Computed values

Ag2ZnSn [I-4m2] was studied in DFT-PBEsol, where its ΔH$_f$ equals 0.02 eV/atom. Within MACE-MPA-0 (machine-learned potential), PtGe [P213] (remark: without LO-TO splitting) is found to have a highest optical phonon frequency at Γ of 159 cm^-1. Within optB88-vdW, Lu2PdAl6 [P-3m1] is found to have an electronic density of states near the Fermi level (within about 0.2 eV) of 0.450 states/eV per atom. InAl$_4$Sb$_5$ [Imm2] was studied in DFT-r2SCAN, where its unit-cell parameter a equals 4.420 Å, its unit-cell parameter b equals 22.10 Å, its c-axis length equals 6.246 Å, its volumetric mass density equals 4.527 g/cm3, its average distance from each atom to its closest neighbor equals 2.685 Å and its shortest In–neighbor distance in the first coordination shell equals 2.801 Å.